Crystal & Space group & Theory & Result \\
\hline
KF (100)/K2S3 (110) heterojunction, coincidence cell 2 & - & r²SCAN+rVV10 with HSE06 band edges & valence offset (film less substrate) -3.52 eV; conduction offset (film less substrate) 2.51 eV \\
ZrS2 (0001)/TlBr (110) heterojunction & - & r²SCAN+rVV10 with HSE06 band edges & valence offset (film less substrate) -1.06 eV; conduction offset (film less substrate) -1.24 eV \\
cubic C (100) on top of IrP3 (100) & - & r²SCAN+rVV10 & work of separation 3.13 J/m²; shortest distance across 1.76 Å; interface dipole -0.252 eV \\
YHSe & P63/mmc & r2SCAN & density 5.59 g/cm³; energy above competing phases 27 meV/atom; cohesive energy 4.63 eV/atom \\